DFT-HSE06 predicts that the (11-20) surface of Cd2PbSTe2 (P3m1, no. 156) (4.7 Å film) has an E_surf of 0.17 J/m2. DFT-HSE06 gives the (001) surface of Sc2SbSe (Pnma) (13.4 Å film) (remark: doubtful: it includes the strain energy of another functional's geometry) an E_surf of 1.33 J/m2. rVV10 gives a substitutional Pb impurity at the Sb site (3-fold site) in stibnite antimony trisulfide (Pnma, no. 62) (1 in 16) a calculated largest eigenvalue gap in the neighborhood of the Fermi level of 1.176 eV and a calculated gap between the highest occupied and lowest unoccupied levels of 0.000 eV. In the lab, undoped Sb2S3 (orthorhombic, Pnma) shows a band gap of 1.7 eV (300 K). PET-MAD-S 1.6 (machine-learned potential) predicts that CaBa2F6 (Immm, no. 71) has a lowest zone-centre optic mode frequency (negative when imaginary) of 86.90 1/cm.